{"compound": "low quartz (silica)", "system": "Cd incorporated on the Si sublattice (Cd_Si), charge -1, spin 1/2, about C1 symmetry, nucleus: O with 1 Si at 1.66 Å and 1 Cd at 2.40 Å, with the most spin", "method": "DD-PBE0 on HSE06 geometries", "¹⁷O Fermi contact term [MHz]": -54.2, "¹⁷O anisotropic HFCC A_aniso (A∥ = A_iso + 2A_aniso) [MHz]": -137, "¹⁷O C_Q [MHz]": -15.8, "net unpaired spin inside the atomic Voronoi polyhedron [electrons]": 0.943}
{"compound": "HfZrO4", "space_group": "Pc", "system": "Pt on Hf's site, polar orthorhombic phase, Hf and Zr in alternate (001) planes, charge -1, spin 1/2, about C1 symmetry, nucleus: O with 1 Pt at 2.07 Å, 2 Zr at 2.18 to 2.27 Å and 1 Hf at 2.26 Å, 2.07 Å from the atom with the most spin", "method": "DD-PBE0 on HSE06 geometries", "¹⁷O Fermi contact term [MHz]": -8.01, "¹⁷O anisotropic HFCC A_aniso (A∥ = A_iso + 2A_aniso) [MHz]": -2.37, "¹⁷O C_Q [MHz]": -4.47, "net unpaired spin inside the atomic Voronoi polyhedron [electrons]": 0.011}
{"compound": "monoclinic HfO2", "space_group": "P21/c", "system": "interstitial Rh, charge 0, spin 1/2, about C1 symmetry, nucleus: O with 3 Hf at 2.09 to 2.15 Å and 1 Rh at 2.17 Å, 2.17 Å from the atom with the most spin", "method": "HSE06 hybrid DFT", "remark": "this charge is never the stable one", "¹⁷O Fermi contact term [MHz]": -32.1, "¹⁷O anisotropic HFCC A_aniso (A∥ = A_iso + 2A_aniso) [MHz]": -8.96, "¹⁷O C_Q [MHz]": -2.36, "electric field gradient asymmetry parameter": 0.72, "net unpaired spin inside the atomic Voronoi polyhedron [electrons]": 0.053, "site-projected net spin of s character (PAW sphere) [electrons]": 0.004}
{"compound": "sapphire (alumina)", "system": "pair made of Zr incorporated on the Al sublattice and La incorporated on the Al sublattice (Zr_Al–La_Al), charge +2, spin 1/2, about C1 symmetry, nucleus: O with 4 Al at 1.88 to 2.24 Å and 1 O at 2.09 Å, with the most spin", "method": "HSE06 hybrid DFT", "¹⁷O Fermi contact term [MHz]": -58.9, "¹⁷O anisotropic HFCC A_aniso (A∥ = A_iso + 2A_aniso) [MHz]": -86.3, "¹⁷O C_Q [MHz]": -8.51, "electric field gradient asymmetry parameter": 0.37, "net unpaired spin inside the atomic Voronoi polyhedron [electrons]": 0.523, "site-projected net spin of s character (PAW sphere) [electrons]": 0.011}